DFT results

Q: What does r²SCAN+D3(BJ)-ATM give for Al16HfIr2Ti3 [I4mm, tetragonal]?
A: The density of states within about 0.4 eV of the Fermi level is 0.404 states/eV per atom and the energy of mixing from Hf2IrAl8 and Ti2IrAl8 in the P4/mmm structure is 2.218 meV/atom.

Task: estimate the r²SCAN+SOC result for a neutral missing Ta atom (site 2 of 3) in Mo6Ta5Zr [C2/m, monoclinic] (periodic cell with 24 atoms).
Answer: density of states within about 0.4 eV of the Fermi level 0.925 states/eV per atom

Q: What does optB88-vdW give for neutral Ti on the Sn site in PdSnTi6 [Pm-3, cubic] (periodic cell with 32 atoms)?
A: The density of states within about 0.4 eV of the Fermi level is 1.383 states/eV per atom.

Q: What does vdW-DF2 give for Bi incorporated on the Sn sublattice (6-fold site) in Sn6V6Y [P6/mmm, hexagonal] (site fraction 1/18)?
A: The density of states within about 0.4 eV of the Fermi level is 0.676 states/eV per atom.

Q: What does SOGGA give for Cu3RhZr4 [R-3m, rhombohedral]?
A: The density of states within about 0.4 eV of the Fermi level is 0.882 states/eV per atom.

Task: estimate the DFT-PBEsol result for Zr2Ti2NbN5 [R-3m].
Answer: density of states within about 0.4 eV of the Fermi level 0.397 states/eV per atom

Q: What does optPBE-vdW give for Hf3S [I-4]?
A: The density of states within about 0.4 eV of the Fermi level is 0.697 states/eV per atom.

Task: estimate the TM result for Sc incorporated on the Ba sublattice (10-fold site) in BaIrO3 [C2/c, monoclinic] (site fraction 1/6).
Answer: density of states within about 0.4 eV of the Fermi level 0.573 states/eV per atom

Q: What does DFT (r2SCAN) give for Sc incorporated on the Pt sublattice in Cr3Si-type Nb3Pt (site fraction 1/8)?
A: The density of states within about 0.4 eV of the Fermi level is 0.961 states/eV per atom.

Task: estimate the r²SCAN+SOC result for neutral interstitial Sr in Cu3Ge2Sr [P63/mmc, hexagonal] (periodic cell with 36 atoms).
Answer: density of states within about 0.4 eV of the Fermi level 0.367 states/eV per atom

Task: estimate the r²SCAN+rVV10 result for a neutral H interstitial in Ba2Pd6AlB [C2/m] (30-atom cell).
Answer: density of states within about 0.4 eV of the Fermi level 0.371 states/eV per atom

Q: What does DFT (r2SCAN) give for a neutral missing Ag atom in Ag2BaMg6 [P4/mmm, tetragonal] (periodic cell with 36 atoms)?
A: The density of states within about 0.4 eV of the Fermi level is 0.487 states/eV per atom.